Computed values

rearranged amorphous Al2O3 with OH, recoil ejection of Al from the surface, single recoil event of 20.33 eV, Al knocked outward at 0° to the surface normal, starting 3.04 Å below the highest atom, 4 Al-O bonds to the substrate, 1.11 nm² supercell at 0 K | r²SCAN molecular dynamics (remark: a learned potential made the glass) | force pulling the Al back (at 4.53 fs): 4.34 eV/Å | force pulling the Al back (at 9.34 fs): 6.53 eV/Å | force pulling the Al back (at 13.73 fs): 6.98 eV/Å | force pulling the Al back (at 19.75 fs): 6.90 eV/Å | force pulling the Al back (at 26.98 fs): 3.57 eV/Å | force pulling the Al back (at 33.96 fs): 2.69 eV/Å